Simulation summary

Crystal & Space group & Method & Result \\
\hline
tetragonal LaZn$_3$Si & I4mm & DFT-HSE06 & lowest zone-center optical phonon frequency (negative if imaginary) 97.48 cm⁻¹ \\
tetragonal Ag$_4$TeSe & P4mm & r²SCAN+D3(BJ) & average volume per atom 25 Å3/atom \\
rhombohedral scandium(III) selenide & R$\bar{3}$ & PET-OMat-S (machine-learned potential) & B$_0$ 48 GPa \\
monoclinic Nb$_2$TaMo$_3$ & P2/m & SevenNet-0 (machine-learned potential) & B$_0$ 225 GPa \\